We ran RPBE on TaSiC<sub>2</sub> (#160) and found that its electronic density of states near the Fermi level (within about 0.2 eV) is 0.382 states/eV per atom and its Fermi velocity averaged over the Fermi surface is 3.676 10⁵ m/s.
We ran PBE on a Bi<sub>Te</sub> center (site 3 of 5) in W<sub>2</sub>Mo<sub>2</sub>Se<sub>3</sub>Te<sub>5</sub> (#6) (1/10 substitution) and found that its electronic density of states near the Fermi level (within about 0.4 eV) is 0.369 states/eV per atom.
We ran PBEsol+D3(BJ) on a (11-20) slab of SnSi<sub>2</sub>CGe<sub>2</sub> (#156) (film thickness 3.8 Å) and found that its calculated bandgap energy is 0.6 eV.
We ran EAM (force field) on a V<sub>Cu</sub> (q = 0) center in copper (27-atom supercell, elemental reference states) and found that its E<sub>form</sub> is 1.3 eV. In experiments on Cu (Fm-3m), the vacancy formation energy is 1.17 eV (monovacancy, trapping model analysis, positron annihilation).